Simulation summary

SevenNet-0 (machine-learned potential) gives TiNbSi₄ (Amm2) an incompressibility of 145 GPa.

Stillinger-Weber (force field) predicts that Cd₅Hg₃S₇Se (R3m) has an elastic modulus C44 of 29.82 GPa, a Poisson's ratio ν_H in the Hill approximation of 0.273, a longitudinal sound speed in the polycrystalline material of 4.196 km s⁻¹, a shear sound speed (polycrystalline) of 2.344 km s⁻¹ and a Debye temperature (elastic) of 264.7 K.

SevenNet-l3i5 (machine-learned potential) predicts that Mo2Ag2Cu (I4mm) has a lowest optical-branch frequency at the BZ center (negative for an imaginary mode) of 78.24 1/cm.

r2SCANh predicts that tetragonal lead titanate (+3% (001) biaxial strain) has a calculated minimum direct band gap of 2.820 eV.